We ran r²SCAN+rVV10 on Mn2Ge2STe3 (R3m, No. 160) (remark: not the ground state; doubtful) and found that its density of states within about 0.2 eV of the Fermi level is 0.030 states/eV per atom.
We ran r2SCAN on NaLi2P (Fm-3m, No. 225) and found that its energy of formation is -0.68 eV per atom.
When Al2In2PAs3 (C2/m, No. 12) ((001)-plane biaxial strain: +2.4%) is calculated with LDA, the density of states within about 0.2 eV of the Fermi level is 0.416 states/eV per atom.
When Ag2CdGeS2Se2 (Fmm2, No. 42) is calculated with PBEsol, the energy of formation is -0.30 eV per atom.
When Al4N2AsSb (Pmm2, No. 25) is calculated with HISS, the volume is 16.3 Å³ per atom.
When MoRuIrO6 (P3m1, No. 156) ((0001)-plane biaxial strain: +1%) is calculated with PET-OMat-S (machine-learned potential), the lowest optical phonon at the zone centre (negative if imaginary) is 144.1 cm⁻¹.
We ran r2SCAN on Cu4Sn (I4/m) and found that its volume is 13.5 Å³ per atom.
When MgHgPb2As3P (P1, No. 1) is calculated with r2SCAN, the lowest optical phonon at the zone centre (negative if imaginary) is 33.78 cm⁻¹.